We ran r²SCAN on Hᵢ (q = 0) in rhombohedral InAlO₃ (R3, #146) (40-atom cell) and found that its calculated widest gap near the Fermi level is 3.045 eV and its calculated gap between filled and empty levels is 0.000 eV.
When Ge_Sn (q = 0) (site 1 of 2) in rhombohedral ordered Sn₀.₂₅Ge₀.₇₅ (R3m, #160) (32-atom cell, Ge-rich) is calculated with LDA (remark: doubtful: it includes the strain energy of another functional's geometry), the formation energy is 0.36 eV.
We ran PBEsol on orthorhombic SnZrS₃ (Pnma, #62) and found that its electron effective mass is 0.73 m_e.
When the (100) surface plane of tetragonal AgCd₂AlSe₄ (I-42m, #121) (15.0 Å film) is calculated with PBEsol, the electron affinity is 5.05 eV.
When the (100) surface plane of monoclinic Hf₅C₄N (C2/m, #12) (18.7 Å film) is calculated with BEEF-vdW (remark: doubtful: it includes the strain energy of another functional's geometry), the surface energy is 4.11 J/m2.
We ran PBEsol on the (110) surface plane of tetragonal Ba₅Ca (P4/mmm, #123) (10.3 Å film) and found that its density of states within about 0.2 eV of the Fermi level is 1.452 states/eV per atom.
When Ce_Ba (q = 0) in hexagonal BaCeN₂ (P6₃/mmc, #194) (32-atom cell) is calculated with PBEsol (remark: doubtful: the moment doesn't fit the electron count, so bands are partly filled on this k-mesh), the net spin moment of the cell is 0.672 μB and the largest spin moment on one atom is 0.233 μB.
We ran r²SCAN on monoclinic Zr₃NbBi (C2/m, #12) and found that its shortest distance between two atoms is 2.839 Å.
When Cu_Mg (q = 0) in hexagonal SrMgCu₂ (P6₃/mmc, #194) (32-atom cell, from the pure elements) is calculated with LDA (remark: doubtful: it includes the strain energy of another functional's geometry), the formation energy is 0.47 eV.
We ran PBEsol on a (100) slab of ScTe₄ (about 13 Å thick, with S for the outermost Te) and found that its work function is 5.43 eV.
When Hf_Ti (site 1 of 2) in monoclinic NbTi₃O₈ (C2/m, #12) (1 in 12) is calculated with PBEsol, the density of states within about 0.4 eV of the Fermi level is 0.461 states/eV per atom.
When V_Mo (q = 0) in orthorhombic ordered W₀.₅Mo₀.₅Ru₂Ir (Amm2, #38) (32-atom cell, from the pure elements) is calculated with r²SCAN, the formation energy is 3.97 eV.